Simulation summary

orthorhombic In2Ga2Te3S [Cmmm, No. 65] was studied in DFT (PBEsol), where its energy per atom referenced to the Fmm2 atomic arrangement equals -1.155 meV/atom. Na4C4P3N [Pmm2] was studied in CAM-B3LYP (remark: doubtful: it includes the strain energy of another functional's geometry), where its energy per atom referenced to the Fmm2 atomic arrangement equals -0.733 meV/atom. Within PBEsol0, Mn3Al3SiGe2 [Amm2] (remark: doubtful: it includes the strain energy of another functional's geometry) is found to have an energy per atom referenced to the Fmm2 atomic arrangement of 0.161 meV/atom.